Computed values

compound	symmetry	theory	remark	result	expt.
cubic Al1 O6 Pb2 Ta1	Fm-3m, #225	DFT-PBEsol	-	⟨ε_∞⟩ 6.593; n_avg (long-wavelength limit, mean over directions) 2.568; birefringence n_∥ − n_⊥ relative to the optic axis 0.000	-
NaLiCu2TiSe4	P-42m	DFT-PBE	-	⟨ε_∞⟩ 5.722; n_avg (long-wavelength limit, mean over directions) 2.392	-
orthorhombic Ga3 N7 Sc2 Y2	Imm2, #44	DFT-r2SCAN	-	⟨ε_∞⟩ 8.742; n_avg (long-wavelength limit, mean over directions) 2.957	-
trigonal As1 O6 Pb1 Sb1	P312, #149	DFT-PBEsol	-	⟨ε_∞⟩ 4.570; n_avg (long-wavelength limit, mean over directions) 2.138	-
tetragonal Ag1 Li2 Nb1 S4	P-42m, #111	DFT-PBE	-	⟨ε_∞⟩ 3.702; n_avg (long-wavelength limit, mean over directions) 1.924; birefringence n_∥ − n_⊥ relative to the optic axis 0.299	-
cubic ordered Na0.25Li0.75I	Pm-3m, #221	DFT-PBEsol	-	⟨ε_∞⟩ 4.051; n_avg (long-wavelength limit, mean over directions) 2.013; birefringence n_∥ − n_⊥ relative to the optic axis 0.000	-
Sr2SnTiO6	P4mm	DFT-PBE	-	⟨ε_∞⟩ 4.732; n_avg (long-wavelength limit, mean over directions) 2.175; birefringence n_∥ − n_⊥ relative to the optic axis -0.049	-
tetragonal ordered AuBr0.5Cl0.5	I41md, #109	DFT-r2SCAN	-	⟨ε_∞⟩ 4.813; n_avg (long-wavelength limit, mean over directions) 2.194	-
orthorhombic Li4 N3 P1 Si2	Amm2, #38	DFT-PBEsol	-	⟨ε_∞⟩ 5.102	-
SrPbTi2O6	P4mm	DFT-PBEsol	-	⟨ε_∞⟩ 6.812; n_avg (long-wavelength limit, mean over directions) 2.610	Pb0.5Sr0.5TiO3 (alloy): refractive index = 2.27 (film, at 532 nm)
ilmenite CdTiO3	R-3	DFT-PBEsol	-	⟨ε_∞⟩ 5.766; n_avg (long-wavelength limit, mean over directions) 2.401; birefringence n_∥ − n_⊥ relative to the optic axis -0.160	-
monoclinic Al3 B2 Ga1 N6	Cm, #8	DFT-PBE	-	⟨ε_∞⟩ 4.989; n_avg (long-wavelength limit, mean over directions) 2.233	-
monoclinic ordered Cs0.5K1.5Se3	Cm, #8	DFT-PBE	doubtful	⟨ε_∞⟩ 5.836; n_avg (long-wavelength limit, mean over directions) 2.416	-
NaTaO3	R-3	DFT-r2SCAN	-	⟨ε_∞⟩ 3.506; n_avg (long-wavelength limit, mean over directions) 1.872; birefringence n_∥ − n_⊥ relative to the optic axis -0.317	-
orthorhombic Al1 B2 P3	Cmc21, #36	DFT-PBE	doubtful	⟨ε_∞⟩ 9.902	-
cubic Li8 O3 S1	Pm-3m, #221	DFT-PBEsol	-	⟨ε_∞⟩ 3.342	-